{"compound": "Si-I", "system": "technetium interstitial defect (Tc_i), charge -1, spin 1, about Td symmetry, nucleus: Si with 4 Si at 2.35 to 2.36 Å, 4.49 Å from the atom with the most spin, mean of 12 alike", "method": "PBEsol on HSE06 geometries", "remark": "sensitive to the k-mesh; the isotropic part lacks core polarization", "A_iso(²⁹Si) [MHz]": -10.6, "²⁹Si anisotropic hyperfine parameter b (with A∥ = a + 2b) [MHz]": -0.24}